First-principles data

Q: What does DFT-HSE06 give for La2CdO2Se2 in P42/nmc?
A: The calculated bandgap energy is 3.03 eV.
Experimentally, La2CdO2Se2 (P42/nmc) has a band gap of 3.3 eV (tetragonal, approximate).

Q: What does DFT-HSE06 give for cesium vanadium fluoride (Cs$_3$VF$_6$) in I4/m?
A: The calculated bandgap energy is 3.57 eV.